1. diamond (Fd-3m) with N on 0.781% of the C sites (1.4×10²¹ cm⁻³), periodic array of neutral dopants, at the undoped r2SCAN lattice, site symmetry 3m, no spin-orbit coupling: TASK on r²SCAN geometries (remark: not checked against measurements) CBM weight on N 3.9 %, energy of the minority-spin conduction band edge relative to the majority-spin edge -0.178 eV